Simulation summary

According to ωB97X-D3(BJ), the reactant complex of the gas-phase oxidative addition Rh(acac) + HF → RhH(acac)F (triplet; acac: acetylacetonate) has a F–H separation for the bond that undergoes scission in the reaction of 0.96 Å, a Mayer bond order of the F–H bond broken in the reaction of 0.88, a rhodium–fluorine distance for the bond that the reaction forms of 2.58 Å, a Mayer bond order (MBO) of the Rh–F bond created during the reaction of 0.15, a rhodium–hydrogen distance for the bond that the reaction forms of 2.46 Å and a Mayer bond order (MBO) of the Rh–H bond created during the reaction of 0.00.